Calculated properties

Task: estimate the r²SCAN+SOC result for Ti4CN3 (space group Pmmm).
Answer: density of states within about 0.2 eV of the Fermi energy 0.387 states/eV per atom

Q: What does r²SCAN+rVV10 give for CrTa4 (space group R-3m)?
A: The density of states within about 0.2 eV of the Fermi energy is 1.050 states/eV per atom.